the gas-phase dissociation Ge(iPr)Cl3 → Ge(iPr)Cl2 + Cl was studied in CCSD(T)//ωB97X-D3(BJ) (remark: not checked against measurements), where its bond dissociation energy at 0 K equals 4.06 eV.

polar orthorhombic (Pca21) HfO2 with Y on 3.12% of the cation sites and F on 1.56% of the anion sites (cell and ions relaxed to zero stress, single Hf31YO63F SQS cell, single-domain state, 1 along the long axis, 3 along P measured from the fluorite phase) was studied in r2SCAN+rVV10 (remark: not checked against measurements), where its piezoelectric constant e33 equals -1.38 C/m², its piezoelectric constant e31 equals -1.53 C/m², its piezoelectric constant e32 equals -1.43 C/m², its piezoelectric constant e15 equals -0.23 C/m² and its piezoelectric constant e24 equals 0.63 C/m².

the aqueous conversion of [TeO2(H3SiO4)(OH)3]²⁻ (octahedral, singlet, ligand bound by 1 O, protonated at O ×3) to [TeO3(H3SiO4)(OH)]²⁻ (trigonal bipyramidal, singlet, ligand bound by 1 O, protonated at O ×3) (balanced by liquid water; ligand, in any protonation state: silicate) was studied in PBE0-D3(BJ)/SMD//B3LYP-D4 with no outer waters (remark: not checked against measurements), where its standard Gibbs energy change at 25 °C equals 5.9 kJ/mol.

Within rev-vdW-DF2, the reaction MoH2(Cp)* → MoH(Cp)* + H* on Mo/Si-terminated tetragonal MoSi2(110) is found to have a Mo-H distance in the transition state (breaking bond) of 2.97 Å, a magnitude of the transition state's imaginary frequency (rigid slab) of 394 cm-1, a net Bader charge on the adsorbate in the transition state of -0.59 e and a zero-point correction to the forward barrier of -0.04 eV.

Within r2SCAN on HSE06 geometries, the Pd_C defect in C (space group Fd-3m, no. 227) (charge -1, spin 3/2, about Td symmetry, nucleus: C with 3 C at 1.49 Å and 1 Pd at 1.87 Å, 1.87 Å from the atom with the most spin, mean of 4 alike) is found to have a net spin on the atom (in its Voronoi cell) of 0.332 electrons.

The Ag_Al defect in 2H-AlN (charge -1, spin 1/2, about C3v symmetry, nucleus: Al with 4 N at 1.86 to 1.91 Å, 1.86 Å from the atom with the most spin, mean of 3 alike) was studied in r2SCAN on HSE06 geometries, where its quadrupole coupling eQVzz/h of ²⁷Al equals 3.89 MHz and its net spin on the atom (in its Voronoi cell) equals 0.000 electrons.

Within dielectric-dependent range-separated hybrid r2SCAN, an adatom of Fe on free-standing monolayer 2H-MoSe2 is found to have a most stable charge with Fermi level in mid gap of 1 e, a highest stable charge of 1 e and a lowest stable charge of -1 e.

Within PBEsol, diffusion of the pair of substitutional Mo and a vacancy on Si sites in bulk fluorite NiSi2 (remark: not checked against measurements; not relaxed in its magnetic state) is found to have a migration barrier of 2.25 eV.